PBEsol+DMFT gives MnCo₄Ga₃ intermetallic [No. 166] a maximum dynamically screened moment of a d shell in the paramagnetic state of 3.341 μ_B and a largest instantaneous d-shell moment m_inst of 3.540 μ_B.
PBEsol+DMFT predicts that a neutral vacancy on the Co sublattice (next to 10 Co and 2 Pt) in Co₈Pt intermetallic [No. 139] (27-site supercell) has a maximum dynamically screened moment of a d shell in the paramagnetic state of 1.215 μ_B and a largest instantaneous d-shell moment m_inst of 1.754 μ_B.
PBEsol+DMFT predicts that a Ni-for-Ge substitution in manganese cobalt germanide (MnCoGe) [No. 194] (1 of 12 replaced) has a maximum dynamically screened moment of a d shell in the paramagnetic state of 2.803 μ_B and a largest instantaneous d-shell moment m_inst of 3.132 μ_B.
PBEsol+DMFT predicts that titanium iron silicide (TiFeSi) [No. 189] has a maximum dynamically screened moment of a d shell in the paramagnetic state of 0.714 μ_B and a largest instantaneous d-shell moment m_inst of 1.812 μ_B.
PBEsol+DMFT gives Ti3Sn [Pm-3m] a maximum dynamically screened moment of a d shell in the paramagnetic state of 0.365 μ_B and a largest instantaneous d-shell moment m_inst of 1.699 μ_B.
PBEsol+DMFT predicts that a W-for-Ta substitution in tantalum vanadium oxide (Ta₂VO₆) [No. 136] (1 of 8 replaced) (remark: not the ground state) has a maximum dynamically screened moment of a d shell in the paramagnetic state of 2.897 μ_B and a largest instantaneous d-shell moment m_inst of 3.011 μ_B.
PBEsol+DMFT gives L10 FePt [P4/mmm] a maximum dynamically screened moment of a d shell in the paramagnetic state of 2.672 μ_B and a largest instantaneous d-shell moment m_inst of 2.872 μ_B.
PBEsol+DMFT predicts that a vanadium-for-Ga substitution in wurtzite gallium nitride [No. 186] (1 of 24 replaced) has a maximum dynamically screened moment of a d shell in the paramagnetic state of 1.945 μ_B and a largest instantaneous d-shell moment m_inst of 2.201 μ_B.
PBEsol+DMFT gives a thin film exposing the (100) face of TiPd₂Sn intermetallic (approximately 8 Å in thickness, {110}-oriented in the parent tetragonal frame, platinum in place of the outermost palladium) a maximum dynamically screened moment of a d shell in the paramagnetic state of 0.383 μ_B, a largest instantaneous d-shell moment m_inst of 1.622 μ_B and a quasiparticle mass renormalization of 1.230.
PBEsol+DMFT predicts that a Fe-for-Pt substitution (site 3 of 5) in Rh₃Pt₁₂Cu intermetallic [No. 123] (x_Fe = 4.17%) has a maximum dynamically screened moment of a d shell in the paramagnetic state of 2.600 μ_B and a largest instantaneous d-shell moment m_inst of 2.773 μ_B.
PBEsol+DMFT predicts that a Sb-for-Bi substitution in molybdenum bismuth fluoride (MoBiF₆) [No. 148] (1 of 4 replaced) has a maximum dynamically screened moment of a d shell in the paramagnetic state of 2.879 μ_B and a largest instantaneous d-shell moment m_inst of 2.970 μ_B.
PBEsol+DMFT predicts that a (110)-oriented surface of TiTa₄Mn₅ intermetallic [No. 123] (thickness t = 4.3 Å) has a maximum dynamically screened moment of a d shell in the paramagnetic state of 1.197 μ_B, a largest instantaneous d-shell moment m_inst of 2.292 μ_B and a quasiparticle mass renormalization of 1.774.
PBEsol+DMFT gives a (001)-oriented surface of NiAu intermetallic [No. 129] (thickness t = 6.9 Å) a maximum dynamically screened moment of a d shell in the paramagnetic state of 0.439 μ_B, a largest instantaneous d-shell moment m_inst of 1.028 μ_B and a quasiparticle mass renormalization of 2.832.
PBEsol+DMFT predicts that a Ni-for-Co substitution in ScZrRuCo intermetallic [No. 216] (1 of 8 replaced) has a maximum dynamically screened moment of a d shell in the paramagnetic state of 0.370 μ_B and a largest instantaneous d-shell moment m_inst of 1.475 μ_B.
PBEsol+DMFT predicts that Sc6MnAs2 [P-62m] has a maximum dynamically screened moment of a d shell in the paramagnetic state of 0.229 μ_B and a largest instantaneous d-shell moment m_inst of 2.112 μ_B.
PBEsol+DMFT predicts that CrPd₂Au intermetallic [No. 123] has a maximum dynamically screened moment of a d shell in the paramagnetic state of 4.302 μ_B and a largest instantaneous d-shell moment m_inst of 4.395 μ_B.
PBEsol+DMFT predicts that Ti substituting for Cu in wurtzite-stannite Cu2ZnGeS4 [Pmn21] (1 in 8) (remark: doubtful: the cells may differ in a second way, such as a distortion that only some of them made, so their differences needn't come from the stated change) has a maximum dynamically screened moment of a d shell in the paramagnetic state of 0.916 μ_B and a largest instantaneous d-shell moment m_inst of 1.610 μ_B.
PBEsol+DMFT gives niobium vanadium nitride (Nb₄VN₅) [No. 187] a maximum dynamically screened moment of a d shell in the paramagnetic state of 0.039 μ_B and a largest instantaneous d-shell moment m_inst of 1.687 μ_B.
PBEsol+DMFT predicts that barium ruthenium iron oxide (Ba₃RuFe₂O₉) [No. 164] has a maximum dynamically screened moment of a d shell in the paramagnetic state of 4.015 μ_B and a largest instantaneous d-shell moment m_inst of 4.147 μ_B.
PBEsol+DMFT gives scandium titanium nitride (Sc₂TiN₃) [No. 139] a maximum dynamically screened moment of a d shell in the paramagnetic state of 0.100 μ_B and a largest instantaneous d-shell moment m_inst of 1.374 μ_B.
PBEsol+DMFT predicts that an In-for-Ge substitution in K₂MnGeF₆ [No. 148] (1 of 4 replaced) has a maximum dynamically screened moment of a d shell in the paramagnetic state of 4.898 μ_B and a largest instantaneous d-shell moment m_inst of 4.908 μ_B.
PBEsol+DMFT predicts that an Al-for-Cr substitution in chromium molybdenum vanadium nitride (Cr₂MoVN₄) [No. 187] (x_Al = 12.5%) has a maximum dynamically screened moment of a d shell in the paramagnetic state of 2.258 μ_B and a largest instantaneous d-shell moment m_inst of 2.667 μ_B.
PBEsol+DMFT predicts that a (100)-oriented surface of NbNi₂Al₅ intermetallic [No. 139] (thickness t = 3.9 Å) has a maximum dynamically screened moment of a d shell in the paramagnetic state of 0.140 μ_B, a largest instantaneous d-shell moment m_inst of 1.739 μ_B and a quasiparticle mass renormalization of 1.120.
PBEsol+DMFT gives Ti₅In₂Bi intermetallic [No. 139] a maximum dynamically screened moment of a d shell in the paramagnetic state of 0.268 μ_B, a largest instantaneous d-shell moment m_inst of 1.690 μ_B and a quasiparticle mass renormalization of 1.308.
PBEsol+DMFT predicts that magnesium chromium oxide (MgCrO₃) [No. 148] has a maximum dynamically screened moment of a d shell in the paramagnetic state of 1.943 μ_B and a largest instantaneous d-shell moment m_inst of 2.313 μ_B.
PBEsol+DMFT gives terbium ruthenium boride (TbRu₃B₂) [No. 191] a maximum dynamically screened moment of a d shell in the paramagnetic state of 0.127 μ_B and a largest instantaneous d-shell moment m_inst of 1.504 μ_B.
PBEsol+DMFT gives Fe2CoNi [Pmmm] a maximum dynamically screened moment of a d shell in the paramagnetic state of 1.816 μ_B and a largest instantaneous d-shell moment m_inst of 2.379 μ_B.
PBEsol+DMFT gives a (100)-oriented surface of iron cobalt germanide (Fe₅Co₄Ge) [No. 12] (thickness t = 11.5 Å) a maximum dynamically screened moment of a d shell in the paramagnetic state of 2.753 μ_B and a largest instantaneous d-shell moment m_inst of 2.901 μ_B.
PBEsol+DMFT gives a (100)-oriented surface of FeCoPt₄Ni₂ intermetallic [No. 139] (thickness t = 3.8 Å) a maximum dynamically screened moment of a d shell in the paramagnetic state of 2.948 μ_B and a largest instantaneous d-shell moment m_inst of 3.076 μ_B.
PBEsol+DMFT predicts that a (100)-oriented surface of Mn₂Pd₆Ag intermetallic [No. 12] (thickness t = 8.2 Å) (remark: not the ground state) has a maximum dynamically screened moment of a d shell in the paramagnetic state of 4.272 μ_B and a largest instantaneous d-shell moment m_inst of 4.327 μ_B.
PBEsol+DMFT predicts that CoNiCu₃ intermetallic [No. 44] has a maximum dynamically screened moment of a d shell in the paramagnetic state of 1.162 μ_B, a largest instantaneous d-shell moment m_inst of 1.683 μ_B and a quasiparticle mass renormalization of 2.780.
PBEsol+DMFT predicts that Zn substituting for Ge in Fe3Ge [Fm-3m] (1 in 8) has a maximum dynamically screened moment of a d shell in the paramagnetic state of 2.324 μ_B and a largest instantaneous d-shell moment m_inst of 2.592 μ_B.